Calculated properties

With SCAN+rVV10, we obtain for γ-Nb5Si3 an electronic density of states near the Fermi level (within about 0.4 eV) of 0.654 states/eV per atom.
With BLYP, we obtain for Ag2Hg6BiSbO12 in R-3, rhombohedral (remark: doubtful: it includes the strain energy of another functional's geometry) an enthalpy of formation of -0.40 eV per atom.
With r2SCAN+SOC, we obtain for the (311) surface of PtIn2 in Fm-3m, cubic (9.6 Å thin film) (remark: doubtful: it includes the strain energy of another functional's geometry) a specific surface energy of 1.23 J m⁻².
With r²SCAN, we obtain for a neutral Ga vacancy (4-fold site) in CaAg2Ga2 in P4/nmm (30-atom cell) an average outward displacement of the defect's nearest neighbors of -0.189 angstrom and a largest atomic shift in the host crystal of 0.230 angstrom.